DFT results

[Ru(NH3)(H2O)5]2+ in water, S = 0 state in an octahedral environment | ωB97M-V/SMD//B3LYP-D4 with no outer waters | E_HOMO -8.259 eV | LUMO level (possibly a diffuse orbital) 0.355 eV | solvation energy ΔE_solv in implicit solvent -887.2 kJ mol⁻¹ | dipole moment in the center-of-mass frame 0.39 D
C2H4NO2⁻ in aqueous solution, singlet, protonated at amide N; ligand, in any protonation state: acetohydroxamate | ωB97M-V/SMD//B3LYP-D4 with no outer waters | E_HOMO -7.599 eV | LUMO level (possibly a diffuse orbital) 1.267 eV | solvation energy ΔE_solv in implicit solvent -333.8 kJ mol⁻¹ | dipole moment in the center-of-mass frame 9.91 D
C3H4N2 in water, singlet, protonated at ring N; ligand, in any protonation state: pyrazole | ωB97M-V/SMD//B3LYP-D4 with no outer waters | E_HOMO -9.419 eV | LUMO level (possibly a diffuse orbital) 1.356 eV | solvation energy ΔE_solv in implicit solvent -28.4 kJ mol⁻¹ | total dipole moment 3.29 D
[SiO(C6H4O2)(OH)2]²⁻ anion in water, tetrahedral, singlet, ligand bound by 1 phenolic O; ligand, in any protonation state: catecholate | ωB97M-V/SMD//B3LYP-D4 with no outer waters | E_HOMO -7.326 eV | LUMO level (possibly a diffuse orbital) 0.943 eV | solvation energy ΔE_solv in implicit solvent -833.0 kJ mol⁻¹ | dipole moment in the center-of-mass frame 14.10 D
[Au(C5H7O2)(H2O)3]2+ in water, square planar, singlet, ligand bound by 1 C; ligand, in any protonation state: acetylacetonate | ωB97M-V/SMD//B3LYP-D4 with no outer waters (remark: a structure keeps a stray imaginary mode) | E_HOMO -10.764 eV | LUMO level (possibly a diffuse orbital) -1.977 eV | solvation energy ΔE_solv in implicit solvent -906.6 kJ mol⁻¹ | dipole moment in the center-of-mass frame 7.21 D
aqueous [In(C6H8N3O2)(H2O)3]²⁺, octahedral, singlet, ligand bound by 1 amine N, 1 carboxyl O and 1 ring N, protonated at ring N; ligand, in any protonation state: L-histidinate | ωB97M-V/SMD//B3LYP-D4 with no outer waters | E_HOMO -9.280 eV | LUMO level (possibly a diffuse orbital) 0.087 eV | solvation energy ΔE_solv in implicit solvent -969.2 kJ mol⁻¹ | dipole moment in the center-of-mass frame 22.03 D
H4P2O7 in water, singlet, closed by a hydrogen bond from an acidic OH to another of its oxygens, protonated at phosphoryl O ×4; ligand, in any protonation state: pyrophosphate | ωB97M-V/SMD//B3LYP-D4 with no outer waters | E_HOMO -11.688 eV | LUMO level (possibly a diffuse orbital) 0.635 eV | solvation energy ΔE_solv in implicit solvent -98.5 kJ mol⁻¹ | total dipole moment 9.70 D
[Mg(NH2OH)(H2O)5]2+ in water, octahedral, singlet, ligand bound by 1 O on N, protonated at amine N; ligand, in any protonation state: hydroxylamine | ωB97M-V/SMD//B3LYP-D4 with no outer waters | E_HOMO -10.452 eV | LUMO level (possibly a diffuse orbital) 0.397 eV | solvation energy ΔE_solv in implicit solvent -854.5 kJ mol⁻¹ | dipole moment in the center-of-mass frame 3.07 D